crystal & system & method & remark & most negative segregation energy among the sites, from the most stable site in bulk Ru (negative = attractive) [eV] \\
\hline
Mn at the symmetric tilt GB in hcp Ru with boundary plane (10$\bar{1}$3) and tilt axis [1$\bar{2}$10] & segregant areal density 1.5 nm^-2 & PBEsol & the same calculation in r2SCAN missed its lab check & -0.18 \\